First-principles data

Within r2SCAN+rVV10, adsorbed H2 on unpassivated Ge(100) with a p(2×2) buckled-dimer reconstruction (molecular adsorption, coverage 0.78 nm⁻²) (remark: this method missed its lab check) is found to have an electronic adsorption energy ΔE_ads, exothermic negative of -0.06 eV.
epitaxial V strained to the in-plane lattice of Hf(0001) was studied in r2SCAN+rVV10, where its lower principal epitaxial strain with respect to its own bcc (110) (positive = tensile) equals 7.1 %, its major principal misfit strain vs its own bcc (110) (positive = tensile) equals 31.2 % and its equi-biaxial in-plane strain referenced to volume-matched fcc (111) (positive = tensile) equals 20.2 %.
Within scalar-relativistic CCSD(T), an isolated Sb⁰–Tl⁰ atom pair (energies in the center-of-mass system, collision at zero impact parameter, lowest state found) (remark: not checked against measurements) is found to have a r_min at 300 eV of 1.040 Å.
The reaction Si-H* + MoO2Cl2 → Si-(MoO2Cl2·H)* on Si(100)-(2×1), with one H on each dimer atom (1.18 nm² cell) was studied in r2SCAN+rVV10 (remark: not checked against measurements), where its E(adsorbed products) − E(separated reactants) equals -0.62 eV.
Within ωB97M-V//ωB97X-D3(BJ), gaseous Ge(SiMe3)Cl3 (name: trichloro(trimethylsilyl)germane) is found to have a Cl(3p) character of the hole left by vertical ionisation of 45 %, a Si(3p) character of the hole left by vertical ionisation of 19 %, a Ge(4p) character of the hole left by vertical ionisation of 11 %, a C(2p) character of the hole left by vertical ionisation of 9 %, a Ge(4s) character of the hole left by vertical ionisation of 6 % and a H(1s) character of the hole left by vertical ionisation of 5 %.
Within rev-vdW-DF2, the surface reaction Al(C2H5)Br2* → Al(C2H5)Br* + Br* on the Al-terminated γ-TiAl(110) surface is found to have a r(Al···Br) of the scissile bond in the transition structure of 3.21 Å, a magnitude of the TS imaginary frequency with the slab atoms held fixed of 35 1/cm, a net Bader charge of the adsorbate at the transition state of -1.25 e and a zero-point energy correction to the forward activation energy of 0.00 eV.
an isolated Mg⁰–Cu⁰ atom pair (sign convention: + for a positive Cu end, state: lowest found) was studied in scalar-relativistic r2SCAN, where its electric dipole moment μ(r = 1.6 Å) equals -0.37 D, its electric dipole moment μ(r = 1.8 Å) equals -0.47 D, its electric dipole moment μ(r = 2 Å) equals -0.65 D and its electric dipole moment μ(r = 2.2 Å) equals -0.88 D.
the [010](201) symmetrical tilt boundary in rutile-type SnO2 was studied in r²SCAN (remark: not checked against measurements; may depend on the cell's size), where its γGB equals 1.957 J/m² and its grain boundary excess volume per unit area equals 0.15 Å.
Within r2SCAN+rVV10, wurtzite GaN with Lu on 33.3% of the cation sites ((0001) film at -2% biaxial strain, one quasi-random Ga32Lu16N48 cell) (remark: this method missed its lab check) is found to have an ε∞,⊥ of 5.77 and an electronic contribution-only relative permittivity ε∞,33, 3 ∥ c of 5.93.
A Zn atom (bonded to 4 O; 3.97 Å from the defect) at interstitial H (charge +1; as a hydroxyl; nearest metals Zn at 2.5 Å, Zn at 2.5 Å, Zn at 2.6 Å, Zn at 2.7 Å and Ga at 3.2 Å) in amorphous InGaZnO_x (In/Ga/Zn molar ratio 1/1/4) was studied in r²SCAN (remark: such values missed their lab check; a learned potential made the glass), where its QCC C_Q for Zn-67 equals -19.4 MHz and its quadrupole asymmetry parameter η equals 0.78.
Within B2GP-PLYP-D3(BJ)//ωB97X-D3(BJ), the fragmentation of gaseous Co(CO)2(NO)(N2) into Co(CO)2(N2) and NO⁻ upon electron capture (remark: not checked against measurements; spin-contaminated) is found to have a minimum energy thermochemically required for the reaction at 0 K of 1.82 eV.
Within PBE0-D3(BJ)//ωB97X-D3(BJ), the gas-phase dissociative electron attachment e⁻ + ZrOBr → ZrO + Br⁻ (remark: not checked against measurements; a ground state's spin is unsure) is found to have a minimum energy thermochemically required for the reaction at 0 K of 0.99 eV.
An In atom (bonded to 4 O; to 5 O without the defect; 2.19 Å from the defect) at an O vacancy (charge +2; the missing O was bonded to 4 In; nearest metals In at 2.2 Å, In at 2.3 Å, In at 2.3 Å, In at 2.7 Å and In at 3.6 Å) in non-crystalline In2O3 was studied in r²SCAN (remark: not checked against measurements; a learned potential made the glass; includes a lasting rearrangement of the glass; without the cell's charged background, about 0.2 eV higher per unit of positive charge; with the core hole its sign may differ), where its initial-state In 1s binding energy relative to the average for indium in the defect-free film equals 0.37 eV and its In 1s binding energy shift in the initial-state approximation, relative to the same atom without the defect equals 0.07 eV.
Within r²SCAN, an interstitial copper atom in zircon-type ZrSiO4 (remark: this charge state isn't settled) is found to have a shortest Cu–O bond length, q = -2 of 2.05 Å and a shortest Cu–O bond length, q = -3 of 2.02 Å.
Within r2SCAN+rVV10, single Li atom on freestanding 1T-PtSe2 monolayer with two Se vacancies at nearest sites on opposite faces (at the top of the penetration barrier) is found to have an absolute out-of-plane displacement from the sheet mid-plane of 0.03 Å, a net atomic charge of Li from Bader analysis of 0.85 e, a Hirshfeld spin moment of Li of 0.02 Bohr magnetons, a net spin magnetization of 1 Bohr magnetons, a minimum Li–Pt distance of 2.32 Å and a minimum Li–Se distance of 2.65 Å.
the dissociation of adsorbed RuO4 into adsorbed RuO3 and O on NH-precovered Ru(0001) (7.9 NH per nm²) (1.02 nm² surface supercell) was studied in optB88-vdW//rev-vdW-DF2 (remark: the same calculation in rev-vdW-DF2 missed its lab check on clean surfaces' barriers; the layer rearranges into a higher form than its reference, and a lower one may exist; the clean surface's value is doubtful; the top lies below the separated reactants or products), where its change in transition-state energy from the clean surface, with both energies relative to the gas equals 1.04 eV.
Within r2SCAN ΔSCF on r2SCAN+rVV10 geometries, a surface Hf atom (bonded to 7 O and H; 2.0 Å below the adsorbate-free surface's top heavy atom) beside intact adsorbed trisilylamine on hydroxylated monoclinic HfO2(-111) surface (2.3 terminal OH/nm², 2.3 bridging OH/nm²) (adsorbate coverage of 0.76 per nm²) (remark: its lab check passed, but had no case like this; its calibration, in a metal, may not carry over; less sure for a transition metal in a compound) is found to have a BE(Hf 4f7/2) relative to E_vac of the surface prior to adsorption (single-line experimental calibration) of 21.52 eV.
Within r2SCAN+rVV10, SiMe3F adsorbed on bare C54-TiSi2(001) (coverage 0.64 per nm², intact) (remark: the thin slab distorts; the surface is metastable, as it has a lower form; at best metastable, as a reacted form is lower in r2SCAN+rVV10) is found to have a deformation energy of the substrate of 0.05 eV, an E(adsorbate in adsorbed geometry) − E(relaxed free adsorbate) of 0.06 eV, an interaction energy of the deformed adsorbate and surface of -1.06 eV and a nonlocal vdW term of the adsorption energy of -0.31 eV.
Within CCSD(T)//PBE0-D3(BJ), the gas-phase reaction Zn(OtBu)2 → Zn(OH)(OtBu) + Me2C=CH2 (remark: not checked against measurements) is found to have an enthalpy of activation at 298 K (one step) of 255.4 kJ mol⁻¹.
the gas-phase dissociation 1,3,5-C6H3F3 → C6H3F2 (SMILES Fc1c[c]cc(F)c1) + F (parent molecule: 1,3,5-trifluorobenzene) was studied in PBE0-D3(BJ)//ωB97X-D3(BJ) (remark: not checked against measurements), where its bond dissociation energy (BDE) at 0 K equals 5.34 eV.
an m-Hf0.5Zr0.5O2 (010) slab in vacuum (P21/c, 6 cation layers) (alternating Hf/Zr layers, coverage of 2 HCl per 27 Å² surface cell on each side) was studied in r2SCAN+rVV10 (remark: not checked against measurements), where its surface energy per unit area (mean of both faces, relative to the crystal and free HCl at 0 K) equals -0.13 J/m², its excess energy over the bulk monoclinic (P21/c) polymorph and free HCl molecules at 0 K equals -36.2 meV per cation and its mean HCl uptake energy per molecule, relative to the adsorbate-free film (negative if downhill) equals -1.508 eV.
Within HSE06, molybdenum replacing indium in zinc-blende InSb (atoms exchanged with reservoirs of the pure elements) (remark: an unsure finite-size correction; a hybrid suits this metal reservoir poorly; not checked against measurements) is found to have a ΔHf (EF = E_VBM + Eg/2) of 2.70 eV, a preferred defect charge q with the electron chemical potential at mid-gap of 1 e, an energy of formation for net charge +1 with the electron chemical potential at the VBM of 2.52 eV and an energy of formation for net charge 0 with the electron chemical potential at the VBM of 2.85 eV.
the gas-phase silylation Ru(Me-amd)2(CO)2 + SiH4 → Ru(Me-amd)(SiH3)(CO)2 + HMe-amd (HMe-amd: N,N'-dimethylacetamidine, Me-amd: N,N'-dimethylacetamidinate) was studied in ωB97X-D3(BJ), where its length of the reacting Ru–N bond in the first reactant equals 2.09 Å, its Mayer bond index for the Ru-N bond that reacts in the first reactant equals 1.02, its Ru Hirshfeld charge (first reactant) equals 0.42 e, its reacting H-Si bond distance in reactant 2 equals 1.48 Å and its MBO of the reacting H–Si bond in reactant 2 equals 0.96.
Within HSE06 on r2SCAN geometries, an O atom (neighbours Ga at 1.81 Å (which has 3 O), In at 2.07 Å (5 O), In at 2.17 Å (6 O); 2.75 Å from the defect) at an O vacancy (charge +1; the missing O was bonded to 2 Ga and 1 Zn; nearest metals Ga at 1.7 Å, Ga at 1.8 Å, Zn at 2.0 Å, Ga at 2.7 Å and Zn at 3.4 Å) in amorphous InGaZnO_x (In/Ga/Zn molar ratio 1/3/2) (remark: not checked against measurements; a learned potential made the glass; this form is never the stable one in HSE06) is found to have an isotropic ¹⁷O hyperfine constant a_iso of -29.4 MHz, a smallest-magnitude ¹⁷O A-tensor principal component of -20.8 MHz, a ¹⁷O HFC tensor principal value of intermediate magnitude of -21.4 MHz and a principal ¹⁷O HFCC (largest in magnitude) of -45.9 MHz.